First-principles data

cubic TbNi4Zn (space group F-43m) was studied in DFT-r2SCAN, where its density equals 9.52 g/cm³, its energy above competing phases equals 15 meV/atom and its states at Fermi level equals 0.51 per eV per atom.
orthorhombic La2Os (space group Pnnm) was studied in DFT-PBE, where its density equals 7.86 g/cm³, its energy above competing phases equals 55 meV/atom, its cohesive energy equals 5.72 eV/atom and its states at Fermi level equals 0.36 per eV per atom.
tetragonal CaThN2 (space group I41/amd) was studied in DFT-r2SCAN, where its density equals 7.44 g/cm³, its energy above competing phases equals -172 meV/atom and its cohesive energy equals 6.04 eV/atom.
YAlO3 (space group R-3c) was studied in BEEF-vdW, where its density equals 5.22 g/cm³. As measured, YAlO3 (orthorhombic perovskite, Pnma) has a density of 5.35 g/cm³.